Simulation summary

Task: estimate the DFT (PBEsol) result for the band of the rock of CH3 bonded to N (the 2nd highest in wavenumber of 3 such; 6 modes per cell) at the reacting site after the step Hf(NEtMe)4 → Hf(NEtMe)3* + NEtMe* on bare β-Si3N4(0001) (1.5 nm² cell) (remark: not checked against measurements; the product may have lower forms).
Answer: per-cell infrared absorption intensity for light polarized normal to the surface 5.4 km/mol